Simulation summary

Ru (elemental ruthenium) (space group P6_3/mmc, No. 194), O_i–S_Ru defect pair, 96-site supercell, pair distance 2.07 Å, no shared host neighbors, O coordinated to 3 Ru by RPBE on rescaled r2SCAN geometries (remark: not checked against measurements; the interaction reaches far, so further shells and periodic images may matter) → binding energy (positive if they attract) 1.266 eV
gaseous TaF4(NiPr2), name: (diisopropylamido)tetrafluorotantalum by ωB97X-D3(BJ) → zero-point energy 5.601 eV
ZrSi2 (space group Cmcm), dissolved Ti, rich limits set by the pure elements or spontaneous vacancies, ignoring other compounds by PBEsol on r2SCAN geometries (remark: the same calculation in r2SCAN missed its lab check) → equilibrium activation energy of diffusion by Zr vacancies, from its most stable site (Zr-rich) 9.66 eV, equilibrium activation energy of diffusion by Zr vacancies, from its most stable site (Si-rich) 6.50 eV
In-Zn-O in the amorphous phase (In:Zn at. ratio 2:1), O atom (neighbours Zn at 1.92 Å (which has 4 O), In at 2.03 Å (3 O), In at 2.18 Å (5 O); 3.89 Å from the defect) at an O vacancy holding one H (charge 0; as H on metal; the missing O was bonded to 3 In; nearest metals In at 1.8 Å, In at 2.3 Å, In at 2.3 Å, Zn at 3.1 Å and In at 3.5 Å) by LAK on r2SCAN geometries (remark: not checked against measurements; a learned potential made the glass; it may ionize in a larger cell; this form is never the stable one in HSE06) → isotropic ¹⁷O hyperfine coupling -28.8 MHz, principal ¹⁷O hyperfine value (smallest in size) -18.9 MHz, principal ¹⁷O hyperfine value (middle in size) -19.3 MHz, principal ¹⁷O hyperfine value (largest in size) -48.2 MHz
transition structure for gas-phase silyl-group transfer between RhCl(PF3)2 and SiHCl3 to form Rh(SiCl3)(PF3)2 and HCl, step 2 of the 2-step singlet mechanism by ωB97X-D3(BJ) → Rh-Cl distance (bond that the reaction breaks) 2.45 Å, Rh-Cl Mayer bond order (bond that the reaction breaks) 0.58, H-Si distance (bond that the reaction breaks) 3.41 Å, H-Si Mayer bond order (bond that the reaction breaks) 0.00, Rh-Si distance (bond that the reaction forms) 2.29 Å, Rh-Si Mayer bond order (bond that the reaction forms) 1.02
reactant adduct in the vapor-phase protolysis step Hf(CH3O)2(NH2)2 + NH3 → Hf(CH3O)(NH2)3 + CH3OH, calculated as a singlet by PBE0-D3(BJ)//ωB97X-D3(BJ) (remark: not checked against measurements) → enthalpy at 298 K relative to the separated reactants -55.4 kJ/mol
amorphous indium gallium oxide (In:Ga = 1:1 in atomic ratio) with interstitial oxygen by DD-PBE0 (remark: a learned potential made the glass; not checked against measurements; it may sooner change its charge at some sites; a lower hop is often missed) → standard deviation over sites of the lowest single-hop barrier (charge -2, the spare oxide ion moves on) 0.32 eV
single Ta adatom at an A step (with a square microfacet) of Pd(111) by transition-state theory on RPBE with PBEsol's prefactor (remark: the same calculation in r2SCAN+rVV10 missed its lab check on barriers; the adatom is metastable, as it's lower once it enters or rearranges the surface; the slab's magnetism may be an artefact) → rate per path of hopping along the step's foot (25 °C) 0.031 s⁻¹, rate per path of hopping along the step's foot (100 °C) 20 s⁻¹, rate per path of hopping along the step's foot (250 °C) 33000 s⁻¹, rate per path of hopping along the step's foot (400 °C) 2e+06 s⁻¹
aqueous conversion of [Sr(C2H7O7P2)(H2O)7]⁺ (capped square antiprismatic, singlet, ligand bound by 2 phosphoryl O, protonated at alcohol O and phosphoryl O ×3) to [Sr(C2H7O7P2)(H2O)4]⁺ (pentagonal bipyramidal, singlet, ligand bound by 1 alcohol OH and 2 phosphoryl O, protonated at coordinated alcohol O and phosphoryl O ×3), balanced by liquid water; ligand, in any protonation state: 1-hydroxyethane-1,1-diphosphonate by ωB97M-V/SMD//B3LYP-D4 with no outer waters (remark: not checked against measurements) → standard Gibbs energy change at 25 °C -14.3 kJ/mol
pristine AlN(10-10), reaction N2H4(g) → N2H3* + H* (dissociative adsorption; N2H3 goes to the Al atom and H to the N atom) at two top atoms that face each other across a trough (bare Al and bare N), simulation cell of area 1.23 nm² by r2SCAN+rVV10 (remark: charges from the smooth valence density) → Bader charge of the reacting Al atom at the transition state 2.40 e, Bader charge of the reacting H atom at the transition state 0.50 e
α-cristobalite SiO2(101) with 4.9 single silanols per nm², band of the O-H stretch of hydrogen-bonded OH bonded to Hf and Si (one mode per cell) at the reacting site before the step O-HfCl3* + glycol → O-HfCl2(OCH2CH2OH)* + HCl (earlier: HfCl4 binds at O-H and loses Cl as HCl), 1.6 nm² cell by PBEsol (remark: such values missed their lab check in r2SCAN+rVV10) → harmonic wavenumber 3267 cm-1
clean (110) surface of molybdenum, N atom (in C4H12N2Ti; bonded to 2 C and Ti, and to Mo of the surface) of the adsorbed product of the step Ti(NMe2)3* → Ti(NMe2)2* + NMe2* (earlier: Ti(NMe2)4 dissociates at its bond to NMe2), surface concentration Γ = 0.89 nm⁻² by PBEsol ΔSCF on r2SCAN+rVV10 geometries (remark: not checked against measurements; the product may have lower forms) → core-level N 1s binding-energy shift (relative to N bonded to 2 C and Ti in gaseous Ti(NMe2)4, after adding the adsorbate-free surface's work function) 0.44 eV
B3 aluminium arsenide, pair made of a substitutional C impurity at the As site and a vacancy on the As sublattice (C_As–V_As), charge +2, Cs symmetry, local vibrational mode: the 3rd highest of 8, mainly a stretch of Al-C by r²SCAN (remark: the structure may be metastable in r2SCAN) → isotope shift of the harmonic wavenumber (¹³C in place of ¹²C at the defect's C) -18.0 cm-1
amorphous In-Ga-Zn-O (In:Ga:Zn = 3:1:1), O atom (bonded to 4 In; 2.99 Å from the defect) at an O vacancy (charge +2; the missing O was bonded to 3 In; nearest metals In at 2.4 Å, In at 2.5 Å, In at 3.0 Å, Zn at 3.1 Å and In at 3.2 Å) by r²SCAN (remark: such values missed their lab check; a learned potential made the glass) → quadrupole coupling C_Q of ¹⁷O -3.33 MHz, field-gradient asymmetry η 0.65
H interstitial near the interfaces of ZrO2 on SiO2 on Si(001), 0.7 Å into a-SiO2 from interface 2 (first SiO2-ZrO2 interface), bonded to 1 O for q = +1, to 1 Zr for q = -1 by HSE06 (remark: one site in one model; the H stays a proton, with its electrons on the stack's own atoms; this method missed its lab check) → isotropic Si-29 hyperfine coupling of the atom with the most spin (charge state 0) -782.5 MHz
RhO2(ads) → RhO(ads) + O(ads) on the Rh(100) surface by harmonic transition-state theory on rev-vdW-DF2 (remark: this method missed its lab check on barriers) → log10 of the forward rate constant in s⁻¹ (200 °C) 8.2, log10 of the forward rate constant in s⁻¹ (300 °C) 9.1, log10 of the forward rate constant in s⁻¹ (400 °C) 9.7, log10 of the backward rate constant in s⁻¹ (300 °C, per site at unit coverages) 9.4
initially bare NbN(100) after replacing 2.6 N per nm² with O, removal of one surface atom as NO(g), cell area 0.78 nm² by rev-vdW-DF2//r2SCAN+rVV10 (remark: not checked against measurements; a rebuilt layer, which a real surface needn't reach; an upper bound) → removal energy (at the easiest site found, with any ligands taken from the surface) 7.16 eV
α-Al2O3 (space group R-3c), Zn on Al's site next to interstitial H, net spin 0 μB at charge 0 and 1 μB at charge -1, in a metastable form at charge -1 by DD-r2SCAN (remark: one charge is never the lowest (negative U); from an extrapolated curve; such values missed their lab check) → relaxation energy (charge -1, from the geometry of charge 0) 4.74 eV
gaseous Cu(hfac)2⁺, triplet, cation of: bis(hexafluoroacetylacetonato)copper by B2GP-PLYP-D3(BJ)//ωB97X-D3(BJ) (remark: the singlet is spin-contaminated, so the true gap is probably about twice this; a ground state's spin is unsure) → electronic energy of the singlet relative to the triplet 0.02 eV
YF3(010) + 1 YF3 unit, reaction Y(CH3)2* + F* + CH4(g) → Y(CH3)3* + HF(g) at the added Y atom (originally bonded to 6 F), cell area 1.66 nm² by r2SCAN+rVV10 (remark: not checked against measurements) → reaction energy of the ligand's uptake 3.26 eV
interstitial H near the interface of HfO2 on GaAs(110), 0.0 Å into the GaAs from interface 2, the lower (110) face of GaAs against HfO2, bonded to 1 H at charge +1, bonded to 1 Hf at charge -1 by HSE06 (remark: one site in one model; a metastable level; the defect moves or rebonds away from this site; this method missed its lab check; includes rebonding) → vertical level above valence band of GaAs (charge 0 to -1) 1.80 eV, relaxation energy after the vertical transition (charge 0 to -1) 1.27 eV, mass-weighted displacement ΔQ between the charge states (0/-1) 13.8 amu^½ Å
C (space group Fd-3m), Sn on C's site at the 90° Shockley partial, Burgers vector 1/6⟨112⟩, line along ⟨110⟩, glide plane (111), core structure: glide set, with the double-period reconstruction, one defect per 10.1 Å of line by r²SCAN → distance from Sn to its nearest atom (at the core, charge 0) 1.95 Å, Löwdin charge of Sn (at the core, charge 0) 1.27 e, distance of its best site from the core's centre (charge 0) 0.2 Å, excess Voronoi volume of its best site in the clean core (charge 0) 3.4 %
zinc blende gallium monoarsenide (space group F-43m, No. 216), pair made of As on the Ga site and a substitutional Be impurity at the Ga site (As_Ga–Be_Ga), charge +1, atom: Ga with 4 As at 2.44 to 2.51 Å, 4.1 Å from the defect by PBEsol ΔSCF on r2SCAN geometries (remark: such values missed their lab check, which had only other elements; one k-point can split like atoms by about 0.3 eV) → core-level Ga 2p binding-energy shift (relative to the perfect crystal) 0.32 eV
amorphous Ga-Zn oxide (Ga:Zn = 1:2), O atom (neighbours Ga at 1.81 Å (which has 4 O), Zn at 1.88 Å (4 O), Zn at 2.06 Å (5 O)), defect-free, quenched sample 6, rearranged to a lower form, 1 eV broadening, energy scale calibrated to ZnO's measured peak by LAK with a full core hole on r2SCAN geometries (remark: not checked against measurements; a learned potential made the glass) → peak cross-section of the O K-edge absorption (1st of 4 peaks) 1.04 Mb, peak cross-section of the O K-edge absorption (2nd of 4 peaks) 0.73 Mb, peak cross-section of the O K-edge absorption (3rd of 4 peaks) 0.57 Mb, peak cross-section of the O K-edge absorption (4th of 4 peaks) 0.45 Mb
atomic Cl adsorbed on Al/Co-terminated CoAl(110) precovered with 7.7 Cl per nm², A = 0.91 nm² by r2SCAN+rVV10//rev-vdW-DF2 (remark: the same calculation in rev-vdW-DF2 missed its lab check on clean surfaces; the slab's lower magnetic state isn't used) → adsorption energy (negative if bound) -3.18 eV, change in adsorption energy from the clean surface (positive if weaker) 0.81 eV
gas-phase dissociative electron attachment e⁻ + Zr(OMe)4(SMe2) → Zr(OMe)4⁻ + Me2S by ωB97M-V//ωB97X-D3(BJ) (remark: not checked against measurements) → thermochemical threshold energy at 0 K 0.92 eV
SiCl4(ads) → SiCl3(ads) + Cl(ads) on Si-terminated tetragonal WSi2(112), CH3-precovered at 4.8 nm⁻², A = 1.24 nm² by harmonic transition-state theory on rev-vdW-DF2 (remark: this method missed its lab check on clean surfaces' barriers; only an estimate, as no saddle converged; may be too fast, as any rise to the separated fragments isn't counted) → log10 of the forward rate constant in s⁻¹ (200 °C) -4.5, log10 of the forward rate constant in s⁻¹ (300 °C) -1.4, log10 of the forward rate constant in s⁻¹ (400 °C) 0.7, log10 of the reaction probability per collision from the gas (300 °C, if the layer doesn't block it) -15.4
low-density non-crystalline InGaZnO4 (mass density 4.75 g/cm³), In atom (bonded to 5 O; 3.70 Å from the defect) at an O vacancy holding one H (charge -1; as H on metal; the missing O was bonded to 3 In; nearest metals In at 1.7 Å, In at 1.7 Å, In at 2.2 Å, Zn at 3.1 Å and Zn at 3.3 Å) by r²SCAN (remark: such values missed their lab check, which had only other elements; a learned potential made the glass; it may ionize in a larger cell; metals trap two of the electrons, and in HSE06 such forms are almost never as stable as charge +1) → quadrupole coupling C_Q of ¹¹⁵In 413 MHz, field-gradient asymmetry η 0.66
amorphous In-Ga oxide (In:Ga = 1:2), O atom (bonded to 1 In and 2 Ga; 3.32 Å from the defect) at an O vacancy (charge 0; the missing O was bonded to 1 In and 2 Ga; nearest metals Ga at 1.6 Å, In at 1.7 Å, Ga at 1.9 Å, Ga at 3.0 Å and Ga at 3.4 Å) by HSE06 on r2SCAN geometries (remark: such values missed their lab check; a learned potential made the glass) → quadrupole coupling C_Q of ¹⁷O 5.60 MHz
the transition state of the gas-phase protolysis RuHF4 + H2 → RuH2F3 + HF, quartet path, step 1 of 2 by ωB97X-D3(BJ) → H-F distance (bond that the reaction forms) 1.12 Å, H-F Mayer bond order (bond that the reaction forms) 0.50
chlorine-doped 2H-MoSe2 (P63/mmc) at a doping concentration of 2.0×10²¹ cm⁻³ (6.25% of Se sites), bulk, neutral dopants in a periodic supercell, pristine r2SCAN+rVV10 lattice constants, 3m site symmetry, SOC neglected by r2SCAN on r2SCAN+rVV10 geometries (remark: not checked against measurements; another form is close in energy, and other methods may prefer it) → shift on doping of the lowest level into which the conduction band edge splits (majority spin) -0.492 eV, spectral weight of the lowest level into which the conduction band edge splits (majority spin) 16 %, shift on doping of the second-lowest level into which the conduction band edge splits (majority spin) -0.138 eV, spectral weight of the second-lowest level into which the conduction band edge splits (majority spin) 58 %, shift on doping of the third-lowest level into which the conduction band edge splits (majority spin) 0.112 eV, spectral weight of the third-lowest level into which the conduction band edge splits (majority spin) 12 %
In-Zn-O in the amorphous phase (In:Zn at. ratio 1:2), O atom (bonded to 1 In and 3 Zn; 3.69 Å from the defect) at interstitial H (charge -1; as a hydroxyl; nearest metals Zn at 2.7 Å, In at 2.7 Å, Zn at 2.8 Å, Zn at 3.1 Å and Zn at 3.1 Å) by LAK on r2SCAN geometries (remark: such values missed their lab check; a learned potential made the glass; it may ionize in a larger cell; metals trap two of the electrons, and in HSE06 such forms are almost never as stable as charge +1; includes a lasting rearrangement of the glass) → quadrupole coupling C_Q of ¹⁷O 2.60 MHz